Computed values

Calculations on the band of the O-H stretch of OH bonded to Si (one mode per cell) at the reacting site before the step B-O-H* + HfCl4 → B-O-HfCl3* + HCl (earlier: BCl3 binds at O-H and loses Cl as HCl, then H2O replaces the grafted group's Cl with OH, releasing HCl (twice)) on alpha-cristobalite SiO2 (101) surface carrying 4.9 × 10¹⁴ single silanols/cm² (1.6 nm² cell) with GGA-PBEsol (remark: not checked against measurements; rough, from few k-points) yield an infrared intensity (per cell, summed over both in-plane directions) of 180 km/mol.